At the r²SCAN+rVV10 level, NiTa2Br12 (space group P-1) shows a density ρ of 5.490 g/cm³, a nearest-neighbor distance averaged over all atoms of 2.489 Å, a cell parameter a of 6.393 Å, a length of lattice vector b of 6.897 Å, a cell length c of 11.20 Å and a mean first-shell distance at the Br site of 2.540 Å.
At the EAM (force field) level, Pt4Pd2Co (space group #160) shows an incompressibility of 258 GPa.
According to r²SCAN+rVV10, Ta2P3 (space group C2/m) (remark: doubtful: it includes the strain energy of another functional's geometry) has an E_form of -0.65 eV atom⁻¹.
At the HSE06 hybrid DFT level, AlAgZr (space group #189) shows an incompressibility of 119 GPa.